First-principles data

r2SCAN meta-GGA predicts that ordered NiSi0.25Ge0.75 in Pm, No. 6 has a volume of 12.9 A^3/atom.